DFT results

When hexagonal ScRh3 intermetallic (#194) is calculated with HSE06, the calculated electronic band gap is 0.00 eV.

When orthorhombic barium lanthanum nickel sulfide BaLaNiS3 (#63) is calculated with HSE06, the calculated electronic band gap is 1.56 eV.

We ran r2SCAN on tetragonal LiSr2C3H (#127) and found that its calculated electronic band gap is 1.59 eV.

We ran HSE06 on monoclinic AgSbSe2 (#15) and found that its calculated electronic band gap is 0.40 eV. Measurements on AgSbSe2 (Fm-3m) find a band gap of 0.58 eV (298 K).

We ran r2SCAN on tetragonal TiNb14Al intermetallic (#123) and found that its calculated electronic band gap is 0.00 eV.

When rhombohedral GaSiSe (#166) is calculated with HSE06, the calculated electronic band gap is 1.56 eV.

When hexagonal titanium vanadium indium carbide TiVInC (#187) is calculated with r2SCAN, the calculated electronic band gap is 0.00 eV.

When hexagonal aluminum selenide AlSe (#187) is calculated with r²SCAN+rVV10, the calculated electronic band gap is 1.52 eV.